First-principles data

rev-vdW-DF2 predicts that monoclinic ordered Zr0.5Ti0.5Ni2Te3 (Pm, monoclinic) has an atomic volume of 23 Å³ per atom.

r2SCAN+rVV10 gives tetragonal ScMn2Al4 (I4/mmm, tetragonal) (on the lattice of ScMn2Ga4) a net magnetic moment μ of 0.6 μ_B/atom.

r2SCAN predicts that Cd2HgBeTe4 (Cm) has an E_form of -0.4 eV per atom.

SCAN gives B2 TiRu (+1.5% uniaxial strain along [111]) a calculated Eg of 0.0 eV. When unstrained TiRu (B2, Pm-3m) is measured, the band gap is 0 eV (a metal, no gap).

SCAN+rVV10 gives cubic CaHF (P-43m, cubic) a calculated Eg of 4.1 eV.

optB88-vdW gives trigonal TiNbAlC (P-3m1, trigonal) a near-Fermi-level density of states (DOS, window half-width ≈ 0.2 eV) of 0.315 states/eV per atom.

LDA gives HgAl2Te4 (P-42m) a G_VRH of 17.74 GPa, a modulus of elasticity (Hill average) of 45.97 GPa, an elastic stiffness constant C11 of 54.79 GPa, an elastic stiffness constant C12 of 37.89 GPa and an elastic stiffness constant C13 of 26.35 GPa.

LDA gives Ag3HfF7 (R3m) (remark: doubtful: it includes the strain energy of another functional's geometry) an E_form of -2.4 eV per atom.

r2SCAN gives orthorhombic Ru2CoNiSi4 (Cmmm, orthorhombic) (+1.5% biaxial strain in the (010) plane) an atomic volume of 12 Å³ per atom.

r2SCAN predicts that monoclinic MnPd2Co3 (C2/m, monoclinic) has a D_calc of 9.359 g cm⁻³, an average nearest-neighbor distance of 2.624 Å, an a-axis lattice constant of 8.430 Å, a lattice parameter b of 3.744 Å, a unit-cell edge length c of 5.274 Å and a cell angle beta (conventional cell) of 108.6 °.

r2SCAN predicts that PbSn2Be2Te5 (I4mm) has a D_calc of 6.358 g cm⁻³, an average nearest-neighbor distance of 2.708 Å, an a-axis lattice constant of 4.436 Å, a unit-cell edge length c of 29.22 Å and an average nearest-neighbor distance at the 6-coordinate Be site of 2.924 Å.

r2SCAN+rVV10 gives monoclinic PtTaNbTe6 (Cm, monoclinic) (+3% biaxial strain in the (001) plane, other dimensions held) a near-Fermi-level density of states (DOS, window half-width ≈ 0.2 eV) of 0.243 states/eV per atom, a strain energy of 11.09 meV atom⁻¹ and an avg. in-plane stress (+ = tension) of 2.000 GPa.

PBEsol gives hexagonal Zr5CdPb3 (P63/mcm, hexagonal) (-0.5% biaxial strain in the (0001) plane) a near-Fermi-level density of states (DOS, window half-width ≈ 0.4 eV) of 0.751 states/eV per atom, a strain energy of 1.132 meV atom⁻¹ and an avg. in-plane stress (+ = tension) of -1.307 GPa.

MACE-MPA-0 (machine-learned potential) predicts that orthorhombic Ir3NiSi2 (Ibam, orthorhombic) has an E_form of -0.5 eV per atom.

r2SCAN gives Ti4GaSn (P-6m2) (+1% biaxial strain in the (0001) plane, other dimensions held) an average nearest-neighbor distance of 2.711 Å, a minimum first-shell distance around Sn of 2.697 Å and a maximum distance from Sn to its first-shell neighbors of 3.043 Å.

LDA gives NpCuAsO (P4/nmm) a net magnetic moment μ of 0.8 μ_B/atom.

mBEEF predicts that tetragonal Pd5Sn2 (P4/mmm, tetragonal) has a near-Fermi-level density of states (DOS, window half-width ≈ 0.2 eV) of 0.170 states/eV per atom.

HISS gives AgNi2IO6 (R3) (+2% biaxial strain in the (0001) plane) (remark: not the ground state) a calculated Eg of 3.3 eV.

SOGGA11 gives hexagonal Zr2FeIn3 (P63/mmc, hexagonal) (remark: not the ground state) a net magnetic moment μ of 0.4 μ_B/atom.

MGGAC gives orthorhombic Cu2ZnSiS4 (+1.5% uniaxial strain along [001]) a median of the energy distribution of optical transitions of 6.788 eV.

r2SCAN predicts that tetragonal CrAl4 (I4/m, tetragonal) (remark: doubtful: it relaxed to a cell whose proportions differ from the given one's by over 8%) has a lowest Γ-point phonon frequency excluding acoustic modes (imaginary reported as negative) of 212.2 cm^-1.

r2SCAN gives MgHf4InC2 (P-6m2) a near-Fermi-level density of states (DOS, window half-width ≈ 0.2 eV) of 0.434 states/eV per atom.

PBEsol gives rhombohedral CdHfO3 (R-3, rhombohedral) a me* of 0.40 mₑ.

PBEsol+DMFT gives CaCuO2 (P21/m) (at 2 GPa) a calculated Eg of 2.2 eV. Experimentally, CaCuO2 (P4/mmm) at ambient pressure has a band gap of 1.5 eV.

LDA gives tetragonal ordered Si0.5Ge0.5S2 (I-4, tetragonal) (-2% biaxial strain in the (100) plane) a hole effective mass mh* harmonically averaged over directions of 1.085 mₑ.

HSE06+BSE gives SnB2O3F2 (P31m) an Eb (lowest direct exciton) of 0.769 eV, a spectral position of the lowest-energy bright exciton of 5.133 eV and a RI at 589 nm (incl. excitons) of 1.939.

r2SCAN predicts that Y4Hf3 (I4/mmm) (+3% biaxial strain in the (001) plane) has an a-axis lattice constant of 3.383 Å, a unit-cell edge length c of 34.51 Å, a D_calc of 7.492 g cm⁻³, an average nearest-neighbor distance of 3.282 Å, a minimum first-shell distance around Hf of 3.114 Å and a maximum distance from Hf to its first-shell neighbors of 3.383 Å.

PBEsol gives tetragonal KNa2VO4 (I-42m, tetragonal) (remark: doubtful) a hole effective mass mh* harmonically averaged over directions of 3.525 mₑ.

WC predicts that tetragonal Pb4SnS3Se2 (I4/mmm, tetragonal) (remark: doubtful: the gap is so narrow that the bands may be crossed or inverted) has a calculated direct gap Eg,dir of 0.066 eV.

GW (G₀W₀@HSE06) gives tetragonal Ga2Se2Te (I41md, tetragonal) (-0.75% biaxial strain in the (001) plane) a calculated direct gap Eg,dir of 3.201 eV.

r2SCAN predicts that tetragonal ordered Hf0.4Ti0.6N (I4/mmm, tetragonal) has a near-Fermi-level density of states (DOS, window half-width ≈ 0.2 eV) of 0.382 states/eV per atom.

HSE06 predicts that orthorhombic Ca2BiI (Imma, orthorhombic) (remark: doubtful: it includes the strain energy of another functional's geometry) has a total energy with respect to the R-3m-ordered phase of 34.78 meV atom⁻¹.